| Crystal | Symmetry | Theory | Remark | Highest-frequency Γ mode without LO–TO splitting [cm-1] |
|---|---|---|---|---|
| Sr(N3)F | P-6m2, #187 | PBE0 | without LO-TO splitting | 2204 |